At the PBEsol, from the optical spectrum level, CaZnSb₂ [P4/nmm, no. 129] (wavelength: 633, thickness: 10) shows a plasma energy of the free electrons of 4.34 eV.